Computed values

CdCuTeF (P4/nmm) was studied in PET-MAD-S 1.6 (machine-learned potential), where its C11 equals 143.2 GPa, its C12 equals 74.80 GPa, its C13 equals 75.16 GPa, its C33 equals 122.2 GPa and its C44 equals 6.32 GPa.

Within DFT (PBEsol), Na₂N₃Br (P4/mbm, tetragonal) is found to have a C11 of 49.13 GPa, a C12 of 41.73 GPa, a C13 of 2.75 GPa, a C33 of 58.65 GPa and a C44 of -2.84 GPa.

K₂TlTaSe₄ (I-42m, tetragonal) was studied in DFT (PBEsol), where its C11 equals 36.28 GPa, its C12 equals 6.69 GPa, its C13 equals 6.85 GPa, its C33 equals 56.66 GPa and its C44 equals -0.80 GPa.

Y2ScSi6 (P6/mmm) was studied in DFT (PBEsol), where its C11 equals 119.2 GPa, its C12 equals 121.8 GPa, its C13 equals 57.83 GPa, its C33 equals 131.4 GPa and its C44 equals 42.82 GPa.

CuAu₂Zn (P4mm, tetragonal) was studied in PET-OMat-S (machine-learned potential), where its C11 equals 112.0 GPa, its C12 equals 118.6 GPa, its C13 equals 121.3 GPa, its C33 equals 140.3 GPa and its C44 equals 47.98 GPa.

Hf3Co2Cu (P4/mmm) was studied in SevenNet-l3i5 (machine-learned potential), where its C11 equals 143.8 GPa, its C12 equals 96.80 GPa, its C13 equals 110.1 GPa, its C33 equals 162.9 GPa and its C44 equals -7.70 GPa.

Within MACE-MPA-0 (machine-learned potential), CsInRuH₆ (P312, trigonal) is found to have a C11 of 100.9 GPa, a C12 of 56.33 GPa, a C13 of 14.90 GPa, a C33 of 67.51 GPa and a C44 of -5.30 GPa.

Within HSE06 hybrid DFT, AgCuSn₂ (P4/mmm, tetragonal) is found to have a C11 of 101.9 GPa, a C12 of 51.33 GPa, a C13 of 52.62 GPa, a C33 of 98.11 GPa and a C44 of -7.42 GPa.